Computed values

The reaction O-H* + MoO2Cl2 → O-MoO2Cl* + HCl at a full inhibitor layer of pivalic acid (bound by tBuCOOH + OH* → C5H9O2* + H2O; 2.8 per nm²) on amorphous SiO2 with 4.1 OH per nm² (1.45 nm² cell, gas at 10 Pa) was studied in transition-state theory on r²SCAN+rVV10 (remark: not checked against measurements; one patch of a glass that a learned potential made; the slab has a lower form; with estimated vibrations), where its log10 of the net rate per site in s⁻¹ at 250 °C, for this reaction in the absence of competing ones equals -0.8, its log10 of the net rate per site in s⁻¹ at 400 °C, for this reaction in the absence of competing ones equals -0.8 and its log10 of the net rate per site in s⁻¹ at 550 °C, for this reaction in the absence of competing ones equals -0.7.

Within r²SCAN+rVV10, a surface Ru atom (bonded to H and 9 Ru; level with the adsorbate-free surface's top heavy atom; one of 2 alike) beside the adsorbed product of the step BH3 → BH2* + H* on bare Ru(0001) (coverage 0.99 per nm²) (remark: the product may have lower forms) is found to have a Ru-H bond distance of 1.94 Å, a shortest Ru-Ru bond distance of 2.58 Å and a Ru-Ru bond length (max) of 2.73 Å.

An O atom (bonded to 3 In and 1 Zn; 3.56 Å from the defect) at an O vacancy holding one H (charge +1; as H on metal; the missing O was bonded to 2 In and 1 Zn; nearest metals In at 2.1 Å, In at 2.1 Å, Zn at 2.2 Å, In at 3.2 Å and Zn at 3.2 Å) in amorphous 5:1:3 indium-gallium-zinc oxide was studied in r2SCAN (remark: not checked against measurements; a learned potential made the glass; without the cell's charged background, about 0.2 eV higher per unit of positive charge; with the core hole its sign may differ), where its ΔE_B(O 1s, initial state) with respect to the pristine-film O average equals -0.05 eV and its O 1s binding energy shift without final-state effects, relative to the same atom in the absence of the defect equals -0.14 eV.

Within r2SCAN, a vacant In site (VIn) in IGZO (P2/m, #10) (Ga and Zn ordered in rows, charge -3, on the In site with 6 O at 2.15 to 2.21 Å, atom: In with 6 O at 2.06 to 2.32 Å, 3.2 Å from the defect) is found to have a net Bader charge on In in the ground state of 1.93 e and a Δq_Bader(In) relative to the pristine bulk of -0.01 e.

Within rev-vdW-DF2, a 4-atom Cu cluster on Si(111), with one CH3 on each top Si atom (lowest form found, unreacted with the surface) (remark: the same calculation in r2SCAN+rVV10 missed its lab check; an atom lies within the surface; includes the cost of raising sunken adatoms to the surface) is found to have a −E_form per atom of the adsorbed cluster, relative to isolated adatoms (positive = stable) of 0.00 eV.

gaseous Ru(dmbd)(CO)3 (10 Pa in 100 Pa of N2, dmbd: 2,3-dimethylbutadiene) was studied in unimolecular rate theory on r²SCAN-D4//PBE0-D3(BJ) (remark: the same calculation in ωB97M-V missed its lab check on main-group rates), where its log10 of the upper limit to the total single-step unimolecular decomposition rate in s⁻¹ at 100 °C equals -7.4, its log10 of the upper limit to the total single-step unimolecular decomposition rate in s⁻¹ at 200 °C equals -1.9, its log10 of the upper limit to the total single-step unimolecular decomposition rate in s⁻¹ at 300 °C equals 1.7, its log10 of the upper limit to the total single-step unimolecular decomposition rate in s⁻¹ at 400 °C equals 4.2 and its temperature at which the upper bound on the total single-step unimolecular decomposition rate constant reaches 0.01 s⁻¹ equals 200 °C.

A surface Si atom (bonded to 4 Ni, and to In of the adsorbate; level with the adsorbate-free surface's top heavy atom; one of 2 alike) beside reacted InMe3 (split into CH3In (on Ni and Si) and 2 × CH3 (on Si)) on clean NiSi(010) (Pnma setting, b the shortest axis) (areal coverage of 0.89 per square nanometer) was studied in PBEsol ΔSCF on r²SCAN+rVV10 geometries (remark: its lab check passed, but had no case like this; the thin slab distorts; the surface is metastable, as it has a lower form; other products may be lower), where its Si 2p3/2 binding energy (referenced to the Fermi level, calibrated to one measured line) equals 99.38 eV and its XPS chemical shift of Si 2p3/2 from the substrate component equals -0.39 eV.

Within HSE06 on r²SCAN geometries, an O atom (bonded to 1 Ga and 2 Zn at 1.90 to 1.95 Å) in amorphous Ga-Zn oxide (Ga:Zn = 2:1) (defect-free, quenched sample 2) (remark: such values missed their lab check; a learned potential made the glass) is found to have a ¹⁷O QCC (C_Q) of 4.19 MHz.

Mo(111) with adsorbed CH2 was studied in optB88-vdW//rev-vdW-DF2 (remark: the same calculation in rev-vdW-DF2 missed its lab check), where its E_f (vs. CH4(g), H2(g)) equals 0.51 eV.

single Zr atom on unsupported 1H-phase MoS2 monolayer with a pore left by removing one Mo and its full shell of six S was studied in HSE06+rVV10 on r²SCAN+rVV10 geometries (remark: the same calculation in r2SCAN+rVV10 missed its lab check; the saddle is unconfirmed; may not be converged; the empty opening is metastable), where its relative energy of the permeation transition state (reference: isolated atom) equals -8.36 eV and its energy of the penetration transition state referenced to the adatom on the pristine sheet equals -5.23 eV.

acetone adsorbed on fluorinated monoclinic HfO2(-111), with 18.3 F per nm² (non-dissociative adsorption, θ = 0.76 nm⁻²) was studied in r²SCAN+rVV10 (remark: the surface is metastable, as it has a lower form; a bond of the surface opens), where its net charge of the adsorbed species by Bader partitioning equals 0.12 e and its vacuum level shift upon adsorption equals -0.99 eV.

The reaction HfCp2Cl2 → C10H9Cl2Hf* + H* (by C-H scission; HfCp2Cl2 = dichlorobis(cyclopentadienyl)hafnium) at a full inhibitor layer of butanethiol (bound by BuSH → C4H9* + S* + ½ H2; 2.7 per nm²) on bare W(110) (1.48 nm² cell) was studied in rev-vdW-DF2//r²SCAN+rVV10 (remark: not checked against measurements; the inhibitors move aside, over an unknown barrier), where its transition-state energy relative to the separated reactants equals 1.00 eV, its activation barrier relative to the adsorbed state equals 1.78 eV, its change in transition-state energy due to the inhibitor (inhibited − uninhibited, most favorable site on each) equals 2.87 eV and its reaction energy to the adsorbed products, relative to the separated reactants equals 0.28 eV.

Within PBEsol, interstitial N at the coincidence interface of C54 TiSi2(001) with Si-terminated 3C-SiC(111) (one solute atom per 0.59 nm², matched at 3:7 surface cells, rotated by 10.7°, SiC strained by 1.6% and 1%, with a the shortest axis and c the longest) (remark: the same calculation in r2SCAN missed its lab check; an idealized interface, with no sites tried inside the SiC; includes a transfer of charge that parted faces wouldn't have) is found to have a change in ideal work of separation per segregant atom, Rice-Wang thermodynamic model, segregant on the SiC fracture surface (negative if embrittling) of 0.25 eV.

cyclo[CH(SiCl3)CHCHCHCH] adsorbate on the Si-terminated (111) surface of NiSi2 was studied in rev-vdW-DF2, where its nearest-neighbour C_ads–Si_surf distance equals 2.02 Å, its longest chlorine-silicon bond length in the adsorbate equals 2.06 Å, its Si–C bond length in the adsorbate equals 1.87 Å and its maximum C-C bond length within the adsorbate equals 1.55 Å.

CH3N(CH)CCH2(ads) on CoAl(110) with Al/Co termination was studied in rev-vdW-DF2, where its nearest-neighbour C_ads–Co_surf distance equals 1.89 Å, its nearest-neighbour C_ads–Al_surf distance equals 2.23 Å, its nearest-neighbour N_ads–Al_surf distance equals 2.46 Å, its longest carbon-nitrogen bond length in the adsorbate equals 1.47 Å and its adsorbate C–C bond length equals 1.46 Å.

SrCuP (P63/mmc, #194) (structure optimized with r2SCAN) was studied in PBEsol (remark: it has a gap, or nearly one, in some functional, so may be no metal), where its Sharvin conductance per unit area through the (0001) plane equals 0.0352 ×10¹⁵ S/m², its Sharvin conductance per unit area through the (10-10) plane equals 0.0768 ×10¹⁵ S/m², its Sharvin conductance per unit area through the (11-20) plane equals 0.0768 ×10¹⁵ S/m² and its Sharvin conductance per unit area through the (10-11) plane equals 0.0726 ×10¹⁵ S/m².